Calculated properties

Os2Nd2Ce (space group Immm) was studied in DFT (r2SCAN), where its bulk modulus K equals 96 GPa.

Within DFT (r2SCAN), a (121)-oriented surface of Sc2MnSe2S2 (space group Imma) is found to have a γ_surf of 0.70 J/m^2.

Within DFT (r2SCAN), tantalum(V) oxide (Ta2O5) (space group C2) is found to have a mass density of 9.34 g/cm³, an energy above the convex hull of competing phases of 413 meV/atom and an energy of cohesion of 6.98 eV per atom. In experiments on Ta2O5 (rhombic), the cohesive energy is 7.1745 eV per atom (0 K). In experiments on Ta2O5 (β (orthorhombic)), the density is 8.18 g/cm³ (296 K).

Within DFT (r2SCAN), IrY3O6 (space group R-3) is found to have a mass density of 6.83 g/cm³, an energy above the convex hull of competing phases of 78 meV/atom and an energy of cohesion of 6.70 eV per atom.

In3LaS6 (space group P21/m) (gap: HSE06, wavelength: 589, thickness: 500) was studied in DFT (r2SCAN), where its calculated Kane energy at the minimum direct band gap equals 1.84 eV.

Within r²SCAN+U, Fe9O10 (space group P-1) is found to have a modulus of rigidity of 59 GPa and a Young's modulus E of 157 GPa.

AlNbO4 (space group C2/m) was studied in derived from r²SCAN and from AFQMC on cohesion (with the RPA's size correction), where its volumetric cohesive energy E_coh/V from auxiliary-field QMC equals 0.644 eV/Å³.

Ga3YS6 (space group R-3) was studied in DFT (r2SCAN), where its modulus of rigidity equals 34 GPa and its Young's modulus E equals 88 GPa.

Fe2CoAl (space group F-43m) was studied in DFT (r2SCAN), where its bulk modulus K equals 167 GPa.

Within DFT (r2SCAN), SnPd3Sc (space group Cmcm) is found to have a cell volume per atom of 16.9 Å3/atom.

Within DFT (r2SCAN), PtRh4Sr2B4 (space group Fmmm) is found to have a cell volume per atom of 14.4 Å3/atom.

Within r²SCAN+rVV10, ordered Ga0.5Al0.5Sb (space group I-42d) is found to have a modulus of rigidity of 33 GPa and a Young's modulus E of 84 GPa.

Zr6ZnSn (space group Pm-3) was studied in DFT (r2SCAN), where its net magnetization equals 0.00 μ_B/atom.

Within DFT (r2SCAN), a (11-26)-oriented surface of Cr8NiCu3S16 (space group R3m) is found to have a γ_surf of 0.86 J/m^2.

Ni15NbSb4 (space group C2/m) was studied in DFT (r2SCAN), where its mass density equals 9.75 g/cm³, its energy above the convex hull of competing phases equals 36 meV/atom, its energy of cohesion equals 4.44 eV per atom and its total DOS at the Fermi energy equals 0.62 per eV per atom.

Ta3SiTe6 (space group Pnma) was studied in r²SCAN+rVV10, where its enthalpy of formation equals -0.45 eV per atom.